Calculated properties

r2SCAN meta-GGA predicts that Hf4InC3 [P63/mmc] has a unscreened plasma energy of free electrons of 3.32 eV, a least unscreened plasma energy over polarisations of 1.72 eV, a lowest plasmon of 16.53 eV, a sunlight absorbed by an opaque piece of 49 %, a daylight through a 10 nm film of 26 % and a width of hyperbolic range of 0.00 eV.
r2SCAN meta-GGA predicts that Sc<sub>2</sub>MgAu [#123] has a unscreened plasma energy of free electrons of 3.03 eV, a least unscreened plasma energy over polarisations of 1.93 eV, a lowest plasmon of 12.10 eV, a plasmonic quality −ε1/ε2 at 633 nm of 0.20, a sunlight absorbed by an opaque piece of 43 % and a daylight through a 10 nm film of 33 %.
r2SCAN meta-GGA predicts that CaAgZnGe<sub>2</sub> [#119] has a unscreened plasma energy of free electrons of 4.78 eV, a least unscreened plasma energy over polarisations of 4.38 eV, a lowest plasmon of 14.08 eV, a sunlight absorbed by an opaque piece of 49 %, a daylight through a 10 nm film of 32 % and a width of hyperbolic range of 0.17 eV.
r2SCAN meta-GGA predicts that SrMgZn<sub>2</sub> [#194] has a unscreened plasma energy of free electrons of 4.89 eV, a least unscreened plasma energy over polarisations of 3.89 eV, a lowest plasmon of 9.82 eV, a plasmonic quality −ε1/ε2 at 633 nm of 0.94, a sunlight absorbed by an opaque piece of 34 % and a daylight through a 10 nm film of 43 %.
r2SCAN meta-GGA gives Mg<sub>2</sub>Pd<sub>2</sub>Ga [#15] a unscreened plasma energy of free electrons of 4.76 eV, a least unscreened plasma energy over polarisations of 3.78 eV, a lowest plasmon of 11.27 eV, a plasmonic quality −ε1/ε2 at 633 nm of 0.60, a sunlight absorbed by an opaque piece of 32 % and a daylight through a 10 nm film of 30 %.
r2SCAN meta-GGA predicts that BaSr<sub>5</sub>Mg<sub>6</sub> [#65] has a unscreened plasma energy of free electrons of 3.53 eV, a least unscreened plasma energy over polarisations of 3.30 eV, a lowest plasmon of 8.02 eV, a plasmonic quality −ε1/ε2 at 633 nm of 0.26, a sunlight absorbed by an opaque piece of 36 % and a daylight through a 10 nm film of 36 %.
r2SCAN meta-GGA gives La<sub>2</sub>AgGa<sub>7</sub> [#99] a unscreened plasma energy of free electrons of 3.39 eV, a least unscreened plasma energy over polarisations of 2.20 eV, a lowest plasmon of 13.23 eV, a plasmonic quality −ε1/ε2 at 633 nm of 0.19, a sunlight absorbed by an opaque piece of 35 % and a daylight through a 10 nm film of 17 %.
r2SCAN meta-GGA gives La<sub>2</sub>Pd<sub>4</sub>AgAs<sub>3</sub> [#115] a unscreened plasma energy of free electrons of 3.43 eV, a least unscreened plasma energy over polarisations of 2.30 eV, a lowest plasmon of 12.86 eV, a sunlight absorbed by an opaque piece of 50 %, a daylight through a 10 nm film of 33 % and a width of hyperbolic range of 0.00 eV.
r2SCAN+rVV10 gives La<sub>2</sub>PtTe [#160] a unscreened plasma energy of free electrons of 1.53 eV, a least unscreened plasma energy over polarisations of 0.92 eV, a lowest plasmon of 12.85 eV, a sunlight absorbed by an opaque piece of 59 %, a daylight through a 10 nm film of 61 % and a width of hyperbolic range of 0.00 eV.
r2SCAN meta-GGA predicts that Ba<sub>2</sub>EuO<sub>4</sub> [#139] has a unscreened plasma energy of free electrons of 1.87 eV, a least unscreened plasma energy over polarisations of 0.02 eV, a lowest plasmon of 0.97 eV, a width of clear window above plasmon of 0.00 eV, a sunlight absorbed by an opaque piece of 75 % and a daylight through a 10 nm film of 48 %.
r2SCAN meta-GGA predicts that V<sub>2</sub>Re [#139] has a unscreened plasma energy of free electrons of 6.01 eV, a least unscreened plasma energy over polarisations of 5.55 eV, a lowest plasmon of 12.55 eV, a sunlight absorbed by an opaque piece of 38 %, a daylight through a 10 nm film of 16 % and a width of hyperbolic range of 0.00 eV.
r2SCAN meta-GGA gives Sc<sub>2</sub>NiAl<sub>4</sub>Si<sub>2</sub> [#139] a unscreened plasma energy of free electrons of 3.68 eV, a least unscreened plasma energy over polarisations of 1.89 eV, a lowest plasmon of 16.47 eV, a sunlight absorbed by an opaque piece of 48 %, a daylight through a 10 nm film of 24 % and a width of hyperbolic range of 0.22 eV.
r2SCAN meta-GGA gives Ca2Pd6Ge [C2/m] a unscreened plasma energy of free electrons of 3.63 eV, a least unscreened plasma energy over polarisations of 3.26 eV, a plasmonic quality −ε1/ε2 at 633 nm of 0.31, a sunlight absorbed by an opaque piece of 39 %, a daylight through a 10 nm film of 29 % and a width of hyperbolic range of 0.00 eV.
r2SCAN meta-GGA predicts that La<sub>2</sub>PtGe [#11] has a unscreened plasma energy of free electrons of 2.20 eV, a least unscreened plasma energy over polarisations of 1.42 eV, a lowest plasmon of 12.94 eV, a sunlight absorbed by an opaque piece of 49 %, a daylight through a 10 nm film of 30 % and a width of hyperbolic range of 0.00 eV.
r2SCAN meta-GGA gives Mg<sub>2</sub>Rh<sub>5</sub>SiB<sub>2</sub> [#127] a unscreened plasma energy of free electrons of 2.99 eV, a least unscreened plasma energy over polarisations of 2.64 eV, a lowest plasmon of 20.75 eV, a sunlight absorbed by an opaque piece of 48 %, a daylight through a 10 nm film of 28 % and a width of hyperbolic range of 0.00 eV.
r2SCAN meta-GGA predicts that LaY<sub>2</sub>ZrN<sub>4</sub> [#10] has a unscreened plasma energy of free electrons of 4.51 eV, a least unscreened plasma energy over polarisations of 4.33 eV, a lowest plasmon of 1.60 eV, an interband onset of 0.83 eV, a width of clear window above plasmon of 0.44 eV and a sunlight absorbed by an opaque piece of 57 %.
r2SCAN meta-GGA predicts that La8IrCu2 [C2/m] has a unscreened plasma energy of free electrons of 2.52 eV, a least unscreened plasma energy over polarisations of 2.23 eV, a lowest plasmon of 10.80 eV, a plasmonic quality −ε1/ε2 at 633 nm of 0.44, a sunlight absorbed by an opaque piece of 36 % and a daylight through a 10 nm film of 23 %.
r2SCAN meta-GGA gives Au<sub>3</sub>Sn<sub>2</sub>Si [#15] a unscreened plasma energy of free electrons of 4.63 eV, a least unscreened plasma energy over polarisations of 4.08 eV, a lowest plasmon of 11.79 eV, a plasmonic quality −ε1/ε2 at 633 nm of 0.39, a sunlight absorbed by an opaque piece of 35 % and a daylight through a 10 nm film of 20 %.
r2SCAN meta-GGA predicts that CaY2Ag2 [P4/mbm] has a unscreened plasma energy of free electrons of 2.59 eV, a lowest plasmon of 10.91 eV, a plasmonic quality −ε1/ε2 at 633 nm of 0.93, a sunlight absorbed by an opaque piece of 36 %, a daylight through a 10 nm film of 47 % and a width of hyperbolic range of 0.00 eV.
r2SCAN meta-GGA gives Zr4In2CN [P-3m1] a unscreened plasma energy of free electrons of 3.36 eV, a least unscreened plasma energy over polarisations of 2.28 eV, a lowest plasmon of 14.49 eV, a sunlight absorbed by an opaque piece of 46 %, a daylight through a 10 nm film of 22 % and a width of hyperbolic range of 0.00 eV.
r2SCAN meta-GGA predicts that PdAu<sub>3</sub>Ga<sub>2</sub> [#12] has a unscreened plasma energy of free electrons of 5.54 eV, a least unscreened plasma energy over polarisations of 5.00 eV, a plasmonic quality −ε1/ε2 at 633 nm of 0.90, a sunlight absorbed by an opaque piece of 29 %, a daylight through a 10 nm film of 27 % and a width of hyperbolic range of 0.00 eV.
r2SCAN meta-GGA gives Sc<sub>4</sub>MgPt<sub>5</sub> [#123] a unscreened plasma energy of free electrons of 6.53 eV, a least unscreened plasma energy over polarisations of 5.93 eV, a lowest plasmon of 11.75 eV, a plasmonic quality −ε1/ε2 at 633 nm of 1.0, a sunlight absorbed by an opaque piece of 32 % and a daylight through a 10 nm film of 47 %.
r2SCAN meta-GGA gives Zr3C2 [C2/m] a unscreened plasma energy of free electrons of 3.49 eV, a least unscreened plasma energy over polarisations of 2.91 eV, a lowest plasmon of 16.85 eV, a sunlight absorbed by an opaque piece of 53 %, a daylight through a 10 nm film of 33 % and a width of hyperbolic range of 0.00 eV.
r2SCAN meta-GGA predicts that La3Ni4Si2 [C2/m] has a unscreened plasma energy of free electrons of 2.70 eV, a least unscreened plasma energy over polarisations of 1.82 eV, a lowest plasmon of 13.24 eV, a plasmonic quality −ε1/ε2 at 633 nm of 0.04, a sunlight absorbed by an opaque piece of 44 % and a daylight through a 10 nm film of 27 %.
r2SCAN meta-GGA predicts that Ga<sub>3</sub>Ge [#123] has a unscreened plasma energy of free electrons of 12.27 eV, a least unscreened plasma energy over polarisations of 11.37 eV, a lowest plasmon of 14.68 eV, a plasmonic quality −ε1/ε2 at 633 nm of 2.6, a sunlight absorbed by an opaque piece of 8 % and a daylight through a 10 nm film of 9 %.
r2SCAN meta-GGA predicts that LaMg2In2 [I4/mmm] has a unscreened plasma energy of free electrons of 3.52 eV, a least unscreened plasma energy over polarisations of 2.87 eV, a lowest plasmon of 11.58 eV, a plasmonic quality −ε1/ε2 at 633 nm of 0.12, a sunlight absorbed by an opaque piece of 41 % and a daylight through a 10 nm film of 24 %.
r2SCAN meta-GGA predicts that Sc<sub>2</sub>SnS [#160] has a unscreened plasma energy of free electrons of 4.15 eV, a least unscreened plasma energy over polarisations of 3.22 eV, a lowest plasmon of 16.71 eV, a plasmonic quality −ε1/ε2 at 633 nm of 0.14, a sunlight absorbed by an opaque piece of 45 % and a daylight through a 10 nm film of 27 %.
r2SCAN meta-GGA predicts that La5YIn6 [Immm] has a unscreened plasma energy of free electrons of 2.87 eV, a least unscreened plasma energy over polarisations of 2.62 eV, a lowest plasmon of 11.68 eV, a plasmonic quality −ε1/ε2 at 633 nm of 0.17, a sunlight absorbed by an opaque piece of 39 % and a daylight through a 10 nm film of 21 %.
r2SCAN meta-GGA predicts that Y<sub>4</sub>IrIn<sub>3</sub> [#123] has a unscreened plasma energy of free electrons of 3.80 eV, a least unscreened plasma energy over polarisations of 2.68 eV, a lowest plasmon of 12.40 eV, a sunlight absorbed by an opaque piece of 43 %, a daylight through a 10 nm film of 25 % and a width of hyperbolic range of 0.00 eV.
r2SCAN meta-GGA gives Ba2Au4Ge3Si [P-4m2] a unscreened plasma energy of free electrons of 4.64 eV, a least unscreened plasma energy over polarisations of 3.20 eV, a lowest plasmon of 11.87 eV, a plasmonic quality −ε1/ε2 at 633 nm of 0.26, a sunlight absorbed by an opaque piece of 41 % and a daylight through a 10 nm film of 34 %.
r2SCAN meta-GGA gives LaScIn6 [P4/mmm] a unscreened plasma energy of free electrons of 5.45 eV, a lowest plasmon of 12.02 eV, a plasmonic quality −ε1/ε2 at 633 nm of 0.65, a sunlight absorbed by an opaque piece of 30 %, a daylight through a 10 nm film of 19 % and a width of hyperbolic range of 0.00 eV.
r2SCAN meta-GGA predicts that CaYIrGe2 [C2/m] has a unscreened plasma energy of free electrons of 3.07 eV, a least unscreened plasma energy over polarisations of 1.37 eV, a lowest plasmon of 15.46 eV, a sunlight absorbed by an opaque piece of 53 %, a daylight through a 10 nm film of 31 % and a width of hyperbolic range of 0.00 eV.